Computed values

We ran r2SCAN + SOC on Ca3SnTe4 (P4/mmm, no. 123) and found that its VB spin splitting is 0.00 meV, its valence-band spin-splitting constant is 0.00 eV Å, its spin-orbit-induced spin splitting in the conduction band is 0.00 meV and its conduction band spin splitting parameter αc is 0.00 eV Å.
When K3Pb2PaS6 (C2/m) is calculated with r2SCAN + SOC, the VB spin splitting is 0.00 meV, the valence-band spin-splitting constant is 0.00 eV Å, the spin-orbit-induced spin splitting in the conduction band is 0.00 meV and the conduction band spin splitting parameter αc is 0.00 eV Å.